PBE+D3(BJ) predicts that VHfSSe3 (P3m1) (spins ferromagnetic) has an E_f of -1.05 eV/atom.
PBE predicts that Na2CaNI (P4/mmm) (+1.5% uniaxial strain along [100]) has a volume of 23.6 A^3/atom.
PBE predicts that ordered Ba0.5Sr0.5ZrO3 (Fm-3m, no. 225) (remark: doubtful) has a harmonic average of the effective mass of holes over crystal directions of 1.264 mₑ.
PET-OMAD-S (machine-learned potential) predicts that La2PbSc2Si (I4mm, no. 107) has a volume of 26.6 A^3/atom.
PBEsol predicts that FeLi2O3 (Cmc2_1, no. 36) (-2% (100) biaxial strain) has a lattice parameter b of 5.487 angstrom and a c-axis lattice parameter of 4.927 angstrom.
PBE0 predicts that Hf3ZrO8 (Amm2) has a calculated electronic band gap of 6.86 eV.
PBEsol gives ordered Sc0.75Ga0.25N (R-3m, no. 166) a G_VRH of 127.5 GPa, a Hill-averaged Young's modulus of 319.6 GPa, an elastic constant C11 of 424.0 GPa, an elastic constant C12 of 128.1 GPa and an elastic constant C13 of 101.5 GPa.
HSE06@PBE gives BiLi2NbO6 (R-3, no. 148) (-2% (11-20) biaxial strain) a calculated direct band gap of 3.437 eV.
PBE gives CoNi2Pd (I4/mmm, no. 139) a cell length a of 3.649 angstrom, a c-axis lattice parameter of 7.279 angstrom, a mass density of 9.691 g/cc and a mean NN distance of 2.577 angstrom.
MEAM (force field) gives MnFeCo6 (P4/mmm) (remark: without LO-TO splitting) an ω_max(Γ) of 274 1/cm.
LDA predicts that AgBr4Sb (P3m1, no. 156) has a lowest zone-centre optic mode frequency (negative when imaginary) of 28.39 1/cm.
optB88-vdW gives WC-type NNb (+3% (0001) biaxial strain) an average DOS within approximately ±0.2 eV of the Fermi level of 0.138 states/eV per atom.
r2SCAN gives rhombohedral KNbO3 (R3m) (remark: doubtful) a mean NN distance of 2.067 angstrom.
revPBE predicts that an atomically thin sheet of BrLiO4 has an ionisation energy of 7.78 eV.
LDA predicts that O8SiTiZr2 (Pmm2, no. 25) has a volume of 10.1 A^3/atom.
GW (G0W0 from PBE) predicts that CuAu-ordered InGaP2 (P-4m2) has a calculated electronic band gap of 1.61 eV. In the lab, InGaP2 (phase not stated) shows a band gap of 1.86 eV (lattice-matched to GaAs; varies with ordering).
LDA predicts that SnMoCl4 (P2/m) (remark: doubtful: it includes the strain energy of another functional's geometry) has an E_f of -0.83 eV/atom.
PBEsol gives Ir11Ni (P-6m2, no. 187) an average DOS within approximately ±0.4 eV of the Fermi level of 1.223 states/eV per atom.
MACE-MPA-0+D3(BJ) (machine-learned potential) gives ordered Ga0.5Al1.5O3 (R32, no. 155) a volume of 8.9 A^3/atom.
PBE predicts that Al2LaO6Ti (R32, no. 155) (in the unit cell of LaYAl2O6) has a lowest zone-centre optic mode frequency (negative when imaginary) of -210.1 1/cm.
PBE gives ordered Ba0.5Sr0.5Zr0.5Ti0.5O3 (Pmmm, no. 47) (4 GPa) a volume of 13.4 A^3/atom.
PBE predicts that R-phase BiFeO3 has a highest spin magnetic moment among all atomic sites of 3.701 μ_B. Experimentally, it has an ordered moment of 3.8 μB (for Fe, approximate).
HSE06 gives an atomically thin sheet of C2SbV (under an in-plane biaxial strain of +1.2%) (remark: doubtful) an ionisation energy of 6.18 eV.
r2SCAN gives Ge2O8SiZr (Imm2, no. 44) an E_f of -2.43 eV/atom.